Computed values

Q: What does r2SCAN give for a pair made of a C-for-O substitution and H at an interstitial site in monoclinic HfO$_{2}$ (charge +1, at a 3-fold site of O, C1 symmetry, atom: the defect's H, with 1 C and 1 Hf as neighbours)?
A: The C–H–Hf bond angle is 103 degrees.